DFT results

SiH3(NSi2H6) adsorbed on amorphous Si3N4 with 4.3 NH2 and 4.3 NH per nm² (1.16 nm² cell) was studied in transition-state theory on ωB97M-V//r2SCAN+rVV10 (remark: not checked against measurements; one patch of a glass that a learned potential made; the slab has a lower form), where its Arrhenius activation energy of molecular desorption (250 °C) equals 0.67 eV, its log10 of the rate constant of molecular desorption in s⁻¹ (150 °C) equals 9.4, its log10 of the rate constant of molecular desorption in s⁻¹ (250 °C) equals 11.0, its log10 of the rate constant of molecular desorption in s⁻¹ (350 °C) equals 12.0 and its log10 of the rate constant of molecular desorption in s⁻¹ (450 °C) equals 12.7.
Within transition-state theory on rev-vdW-DF2//r2SCAN+rVV10, HCOOH adsorbed on amorphous HfO2 with 6.7 OH per nm² (1.19 nm² cell) (remark: not checked against measurements; one patch of a glass that a learned potential made) is found to have a Arrhenius activation energy of molecular desorption (250 °C) of 1.01 eV, a log10 of the rate constant of molecular desorption in s⁻¹ (150 °C) of 5.2, a log10 of the rate constant of molecular desorption in s⁻¹ (250 °C) of 7.5, a log10 of the rate constant of molecular desorption in s⁻¹ (350 °C) of 9.1 and a log10 of the rate constant of molecular desorption in s⁻¹ (450 °C) of 10.2.